Calculated properties

r2SCAN predicts that LaRuC2 (space group P41) has a lattice constant a of 3.972 Å, a lattice constant c of 15.23 Å, a density of 7.298 g/cm³ and a mean distance to the nearest neighbour of 1.904 Å.